First-principles data

methylated a-SiO2 slab modeling SiOCH, bearing 2.8 Si-CH3 groups and 1.4 OH groups per nm², reaction O-H* + Mo(PhEt)2 → O-Mo(PhEt)(PhEt·H)* (Mo(PhEt)2 = bis(ethylbenzene)molybdenum), lateral cell area: 1.45 nm² / rev-vdW-DF2//r2SCAN+rVV10 (remark: r2SCAN+rVV10 missed its lab check on barriers; a lower path may exist; one patch of a glass that a learned potential made; the saddle may be that of another motion; the slab may have a lower form) / activation energy Ea referenced to the adsorbed state: 1.40 eV / transition-state energy relative to the separated reactants: 0.60 eV